Computed values

| compound | symmetry | system | method | remark | result |
|---|---|---|---|---|---|
| clean AlAs(001)-c(4×4)β | - | reaction PH3(g) → PH2* + H* (dissociative adsorption) at the two atoms of one dimer (bare As and bare As), the dimer is the middle one of its block, 1.28 nm² cell | r2SCAN+rVV10 | other bonds change too | dipole change Δp along the outward normal, adsorbed products vs. surface before the step 0.27 e Å |
| β-Si₃N₄ | P6₃/m | substitutional aluminum on the silicon site neighboring antisite silicon on the nitrogen sublattice, N site, CN = 3 (Si), d_avg = 1.73 Å, M = 0 μB (q = 0), 1 μB (q = -1), metastable at q = -1 | DD-r2SCAN | one charge is never the lowest (negative U); the pair isn't bound at some charges; such barriers missed their lab check, and real ones can be far lower | ΔE_b for electron capture, q = 0 (classical, from potential energy curves along the configuration coordinate) 0.29 eV; electron capture barrier from Marcus theory (initial charge state 0) 0.12 eV |
| reaction [Bi(C₆H₄O₂)(H₂O)₃]⁺ + C₆H₄O₂²⁻ ⇌ [Bi(C₆H₄O₂)₂(H₂O)]⁻ + 2 H₂O in aqueous solution | - | ligand, in any protonation state: catecholate | PBE0-D3(BJ)/SMD//B3LYP-D4 with 12 explicit outer waters | the same calculation in ωB97M-V/SMD missed its lab check; the method's mean absolute error on like measurements is 3.3 log units | log stability constant (log₁₀ K) at 25 °C 14.6 |
| a Ga vacancy near the interface of pseudomorphic Al0.5Ga0.5N on GaN(0001) | - | 1.6 Å into the Al0.5Ga0.5N from interface 1, the Ga face, (0001), of GaN against Al0.5Ga0.5N, at a site bonded to 4 N | HISS | one site in one model; shallow levels aren't counted; the defect moves or rebonds away from this site; a broken-symmetry spin state | stable charge state at the VBM of GaN 3 e; stable charge q at the GaN conduction-band edge Fermi level position -3 e |
| interstitial O at the Σ5 (310)[001] symmetric tilt grain boundary in fcc Cu | - | one O atom per 0.20 nm² of boundary, pulled along its normal at 0 K with the lateral lattice held, 40-site bicrystal 3.6 Å across at its narrowest with boundaries 12 Å apart, strain counted from the clean bicrystal's length, tension positive | RPBE | not fully relaxed | axial stress at an applied strain of 21% 5.1 GPa |
| am-Ga₂O₃ | - | Ga atom (with a share of the trapped electrons; neighbours O at 1.90, 1.96 and 1.97 Å; nearest metal Ga at 2.73 Å; 1.25 Å from the defect) at an O vacancy (charge 0; the missing O was bonded to 4 Ga; nearest metals Ga at 1.2 Å, Ga at 1.7 Å, Ga at 2.2 Å, Ga at 2.5 Å and Ga at 3.5 Å) | DFT-r2SCAN | a learned potential made the glass | change in s-orbital occupation in the atomic sphere relative to the same atom in the defect-free structure 0.17 |
| monoclinic HfO₂ | P2₁/c | substitutional tungsten on the hafnium site neighboring an oxygen vacancy, on the 3-fold Hf-coordinated O site (mean O–Hf 2.08 Å), magnetic moment 2 μB in the +2 charge state and 1 μB in the +1 state, metastable configuration for charges +2 and +1 | DFT-r2SCAN | such barriers missed their lab check, and real ones can be far lower | ΔE_b for electron capture, q = +2 (classical, from potential energy curves along the configuration coordinate) 0.38 eV; electron capture barrier from Marcus theory (initial charge state +2) 0.32 eV |
| bare rutile GeO2(110) | - | ordered monolayer of the thiol C4H10S (R-SH → RS* + H*, R = butyl, H* on a surface anion), 4.2 molecules per nm², 3 per cell | rev-vdW-DF2 | this kind of calculation missed its lab check; sensitive to the slab's thickness; such tilts were far too large; not every molecule is bonded to the surface; protons moved, so the layer isn't quite the equation's product | average cant angle of the tails, measured from the surface normal 36 ° |